First-principles data

When Fe3Cr2Si3O12 (Cc) is calculated with r2SCAN+U, the electrons per atom (filled shells, O 2p) is 5.1 and the band centre from the valence band top (filled shells, O 2p) is -4.27 eV. We ran r²SCAN on NiPdCu3 (P-1) and found that its electrons per atom (filled shells, Ni 3d) is 8.9, its band centre from the Fermi level (filled shells, Ni 3d) is -1.36 eV, its electrons per atom (filled shells, Pd 4d) is 9.5, its band centre from the Fermi level (filled shells, Pd 4d) is -3.05 eV, its electrons per atom (filled shells, Cu 3d) is 9.8 and its band centre from the Fermi level (filled shells, Cu 3d) is -2.67 eV. We ran r²SCAN on Rb2CdSnO4 (I-4) and found that its electrons per atom (filled shells, Sn 5p) is 1.0, its band centre from the valence band top (filled shells, Sn 5p) is -2.48 eV, its electrons per atom (filled shells, O 2p) is 5.2 and its band centre from the valence band top (filled shells, O 2p) is -1.35 eV. When GdRuCu (Imma) is calculated with r²SCAN, the electrons per atom (filled shells, Cu 3d) is 9.7 and the band centre from the Fermi level (filled shells, Cu 3d) is -3.30 eV. We ran r²SCAN on BaZn2P2 (I4/mmm) and found that its electrons per atom (filled shells, Ba 5p) is 6.0, its band centre from the valence band top (filled shells, Ba 5p) is -13.96 eV, its electrons per atom (filled shells, Zn 3d) is 10, its band centre from the valence band top (filled shells, Zn 3d) is -7.49 eV, its electrons per atom (filled shells, P 3p) is 4.8 and its band centre from the valence band top (filled shells, P 3p) is -2.78 eV. When GdNi2O4 (Fd-3m) is calculated with r2SCAN+U, the electrons per atom (filled shells, Gd 5d) is 1.3, the band centre from the Fermi level (filled shells, Gd 5d) is -3.30 eV, the electrons per atom (filled shells, Gd 4f) is 7.0, the band centre from the Fermi level (filled shells, Gd 4f) is -3.07 eV, the electrons per atom (filled shells, Ni 3d) is 8.1 and the band centre from the Fermi level (filled shells, Ni 3d) is -3.09 eV. When BaBiCoO4 (P-1) is calculated with r2SCAN+U, the electrons per atom (filled shells, Ba 5p) is 5.9, the band centre from the valence band top (filled shells, Ba 5p) is -10.96 eV, the electrons per atom (filled shells, Bi 6s) is 1.5, the band centre from the valence band top (filled shells, Bi 6s) is -8.61 eV, the electrons per atom (filled shells, Bi 6p) is 1.6 and the band centre from the valence band top (filled shells, Bi 6p) is -3.29 eV. When PtScTaO6 (P42nm) is calculated with r²SCAN, the electrons per atom (filled shells, Pt 5d) is 7.6, the band centre from the valence band top (filled shells, Pt 5d) is -3.69 eV, the electrons per atom (filled shells, Sc 3d) is 1.1, the band centre from the valence band top (filled shells, Sc 3d) is -3.70 eV, the electrons per atom (filled shells, Ta 5d) is 2.3 and the band centre from the valence band top (filled shells, Ta 5d) is -4.57 eV. When C8H16BaN4O9S2 (P-1) is calculated with r2SCAN+rVV10, the electrons per atom (filled shells, Ba 5p) is 6.0, the band centre from the valence band top (filled shells, Ba 5p) is -11.40 eV, the electrons per atom (filled shells, C 2p) is 2.3, the band centre from the valence band top (filled shells, C 2p) is -6.16 eV, the electrons per atom (filled shells, O 2p) is 4.9 and the band centre from the valence band top (filled shells, O 2p) is -4.52 eV. When CaIrPd (Imma) is calculated with r²SCAN, the electrons per atom (filled shells, Ir 5d) is 8.2, the band centre from the Fermi level (filled shells, Ir 5d) is -2.68 eV, the electrons per atom (filled shells, Pd 4d) is 9.4 and the band centre from the Fermi level (filled shells, Pd 4d) is -3.20 eV. When Co3Ni (R-3m) is calculated with r²SCAN, the electrons per atom (filled shells, Co 3d) is 7.8, the band centre from the Fermi level (filled shells, Co 3d) is -2.94 eV, the electrons per atom (filled shells, Ni 3d) is 8.8 and the band centre from the Fermi level (filled shells, Ni 3d) is -2.41 eV. When Sr6Co5O15 (C2) is calculated with r2SCAN+U, the electrons per atom (filled shells, Co 3d) is 7.0, the band centre from the valence band top (filled shells, Co 3d) is -3.02 eV, the electrons per atom (filled shells, O 2p) is 5.1 and the band centre from the valence band top (filled shells, O 2p) is -2.67 eV. When Sr2InGaS5 (Cmc21) is calculated with r²SCAN, the electrons per atom (filled shells, S 3p) is 5.0 and the band centre from the valence band top (filled shells, S 3p) is -1.64 eV. When C14H10N2O5 (P21) is calculated with r2SCAN+rVV10, the electrons per atom (filled shells, N 2p) is 2.8 and the band centre from the valence band top (filled shells, N 2p) is -6.53 eV. We ran r²SCAN on KFeRhS3 (P21/m) and found that its electrons per atom (filled shells, K 3p) is 6.0, its band centre from the valence band top (filled shells, K 3p) is -14.53 eV, its electrons per atom (filled shells, Fe 3d) is 6.5, its band centre from the valence band top (filled shells, Fe 3d) is -3.46 eV, its electrons per atom (filled shells, Rh 4d) is 7.8 and its band centre from the valence band top (filled shells, Rh 4d) is -3.06 eV. We ran r²SCAN on MgNiRhSn (F-43m) and found that its electrons per atom (filled shells, Sn 5p) is 3.2 and its band centre from the Fermi level (filled shells, Sn 5p) is -4.15 eV. When LiTlPb2Br6 (R3) is calculated with r2SCAN+rVV10, the electrons per atom (filled shells, Br 4p) is 5.4 and the band centre from the valence band top (filled shells, Br 4p) is -1.87 eV. We ran r2SCAN+rVV10 on YSn2Bi (P4/mmm) and found that its electrons per atom (filled shells, Y 4d) is 2.1, its band centre from the Fermi level (filled shells, Y 4d) is -2.89 eV, its electrons per atom (filled shells, Sn 5s) is 1.6, its band centre from the Fermi level (filled shells, Sn 5s) is -6.98 eV, its electrons per atom (filled shells, Sn 5p) is 2.5 and its band centre from the Fermi level (filled shells, Sn 5p) is -3.13 eV. We ran r²SCAN on YbCuAl2 (R-3m) and found that its electrons per atom (filled shells, Yb 5d) is 2.0, its band centre from the Fermi level (filled shells, Yb 5d) is -2.86 eV, its electrons per atom (filled shells, Yb 4f) is 13.7, its band centre from the Fermi level (filled shells, Yb 4f) is -0.37 eV, its electrons per atom (filled shells, Cu 3d) is 9.7 and its band centre from the Fermi level (filled shells, Cu 3d) is -3.57 eV. We ran r2SCAN+rVV10 on K2Tl3InCl6 (C2/m) and found that its electrons per atom (filled shells, K 3p) is 6.0, its band centre from the valence band top (filled shells, K 3p) is -12.83 eV, its electrons per atom (filled shells, Tl 6s) is 1.9, its band centre from the valence band top (filled shells, Tl 6s) is -4.03 eV, its electrons per atom (filled shells, Tl 6p) is 0.8 and its electrons per atom (filled shells, In 5s) is 1.9. When C7H2F4N2O (P21/c) is calculated with r2SCAN+rVV10, the electrons per atom (filled shells, N 2p) is 3.7, the band centre from the valence band top (filled shells, N 2p) is -6.45 eV, the electrons per atom (filled shells, F 2p) is 5.2 and the band centre from the valence band top (filled shells, F 2p) is -6.32 eV. We ran r²SCAN on Sc6Co2In (Immm) and found that its electrons per atom (filled shells, Sc 3d) is 1.8, its band centre from the Fermi level (filled shells, Sc 3d) is -1.37 eV, its electrons per atom (filled shells, Co 3d) is 8.0, its band centre from the Fermi level (filled shells, Co 3d) is -1.89 eV, its electrons per atom (filled shells, In 5s) is 1.3 and its band centre from the Fermi level (filled shells, In 5s) is -5.84 eV. We ran r²SCAN on SrAg2Sn2 (I4/mmm) and found that its electrons per atom (filled shells, Ag 4d) is 9.8, its band centre from the Fermi level (filled shells, Ag 4d) is -5.00 eV, its electrons per atom (filled shells, Sn 5s) is 1.6, its band centre from the Fermi level (filled shells, Sn 5s) is -7.46 eV, its electrons per atom (filled shells, Sn 5p) is 3.4 and its band centre from the Fermi level (filled shells, Sn 5p) is -2.41 eV. When RbNa2PO4 (I-42m) is calculated with r²SCAN, the electrons per atom (filled shells, Rb 4p) is 5.9, the band centre from the valence band top (filled shells, Rb 4p) is -9.02 eV, the electrons per atom (filled shells, P 3p) is 1.1, the band centre from the valence band top (filled shells, P 3p) is -4.28 eV, the electrons per atom (filled shells, O 2p) is 5.2 and the band centre from the valence band top (filled shells, O 2p) is -2.00 eV. When ordered Ba0.5Sr0.5Pd (Pmc21) is calculated with r²SCAN, the electrons per atom (filled shells, Ba 5p) is 6.0, the band centre from the Fermi level (filled shells, Ba 5p) is -13.54 eV, the electrons per atom (filled shells, Pd 4d) is 9.7 and the band centre from the Fermi level (filled shells, Pd 4d) is -2.35 eV. We ran r²SCAN on Ca3CoGa3 (C2/m) and found that its electrons per atom (filled shells, Co 3d) is 7.8, its band centre from the Fermi level (filled shells, Co 3d) is -2.04 eV, its electrons per atom (filled shells, Ga 4s) is 1.4, its band centre from the Fermi level (filled shells, Ga 4s) is -6.09 eV, its electrons per atom (filled shells, Ga 4p) is 2.9 and its band centre from the Fermi level (filled shells, Ga 4p) is -1.75 eV. We ran r²SCAN on Ba3Sr7In4 (C2/m) and found that its electrons per atom (filled shells, Ba 5p) is 6.0, its band centre from the Fermi level (filled shells, Ba 5p) is -14.48 eV, its electrons per atom (filled shells, In 5s) is 1.7, its band centre from the Fermi level (filled shells, In 5s) is -4.89 eV, its electrons per atom (filled shells, In 5p) is 3.6 and its band centre from the Fermi level (filled shells, In 5p) is -0.73 eV. When FeNi2Au (I4/mmm) is calculated with r²SCAN, the electrons per atom (filled shells, Fe 3d) is 6.6, the band centre from the Fermi level (filled shells, Fe 3d) is -3.49 eV, the electrons per atom (filled shells, Ni 3d) is 8.9, the band centre from the Fermi level (filled shells, Ni 3d) is -1.88 eV, the electrons per atom (filled shells, Au 5d) is 9.6 and the band centre from the Fermi level (filled shells, Au 5d) is -5.48 eV. When Hf2PdSb3 (P-4m2) is calculated with r²SCAN, the electrons per atom (filled shells, Sb 5p) is 3.5 and the band centre from the Fermi level (filled shells, Sb 5p) is -2.92 eV. When Cs7Au4At (Cm) is calculated with r²SCAN, the electrons per atom (filled shells, Cs 5p) is 6.0, the band centre from the Fermi level (filled shells, Cs 5p) is -10.89 eV, the electrons per atom (filled shells, Au 5d) is 9.9, the band centre from the Fermi level (filled shells, Au 5d) is -4.22 eV, the electrons per atom (filled shells, At 6p) is 5.7 and the band centre from the Fermi level (filled shells, At 6p) is -4.10 eV. When BaCoIrO6 (P312) is calculated with r2SCAN+U, the electrons per atom (filled shells, Ba 5p) is 5.9, the band centre from the valence band top (filled shells, Ba 5p) is -11.23 eV, the electrons per atom (filled shells, Co 3d) is 7.1, the band centre from the valence band top (filled shells, Co 3d) is -2.78 eV, the electrons per atom (filled shells, Ir 5d) is 6.0 and the band centre from the valence band top (filled shells, Ir 5d) is -5.37 eV. We ran r²SCAN on SrPd3AgAu (P-6m2) and found that its electrons per atom (filled shells, Pd 4d) is 9.5, its band centre from the Fermi level (filled shells, Pd 4d) is -2.17 eV, its electrons per atom (filled shells, Ag 4d) is 9.9, its band centre from the Fermi level (filled shells, Ag 4d) is -4.57 eV, its electrons per atom (filled shells, Au 5d) is 9.8 and its band centre from the Fermi level (filled shells, Au 5d) is -4.27 eV.